DFT results

According to HSE06+D3(BJ), SiGeS2 (Cm) has an energy of mixing from SiS and GeS in the Cmc21 structure of 10.29 meV/atom.